DFT results

Calculations on the Co–B complex (Co(i)–B(Si)) in Si (charge 0, spin 1, about C3v symmetry, nucleus: Si with 4 Si at 2.35 to 2.36 Å, 4.54 Å from the atom with the most spin, mean of 3 alike) with r2SCAN on HSE06 geometries (remark: the isotropic part lacks core polarization) yield a Fermi-contact hyperfine coupling a for silicon-29 of -4.12 MHz and a ²⁹Si dipolar hyperfine coupling T (A∥ = a_iso + 2T) of -0.60 MHz.